formula & symmetry & case & theory & remark & density of electronic states g(E) within roughly 0.4 eV on either side of the Fermi level [states/eV per atom] \\
\hline
Ti$_{3}$SiC & Cmcm, No. 63 & zirconium dopant on a titanium site (ZrTi) (14-fold site), 1 in 18 & HSE06 hybrid DFT & - & 0.437 \\
A15 V3Sn & Pm-3n & - & optB88-vdW & - & 1.413 \\
Al$_{4}$Pt$_{4}$Mo$_{2}$Nb & Cm, No. 8 & neutral vacant platinum site (VPt) (next to 2 Al, 2 Mo, 2 Nb and 6 Pt), 33-atom cell & r²SCAN+rVV10 & doubtful: the average over energy may be far from the value at the Fermi level itself, and can even change the other way & 0.599 \\
HfY$_{2}$P$_{3}$ & I4/mmm, No. 139 & - & HSE12s & - & 0.232 \\